Calculated properties

crystal & space group & system & method & lattice constant a [Å] & unit-cell parameter c [Å] & ⟨d$_{NN}$⟩ (dopant site, 6-fold coordination) [Å] & relative change in volume per atom [%] \\
\hline
PbSb2O6-type calcium metaantimonate & P$\bar{3}$1m, #162 & Ge$_{Sb}$ defect, 1 in every 16 substituted & DFT (r2SCAN) & 5.242 & 5.026 & 1.906 & -0.694 \\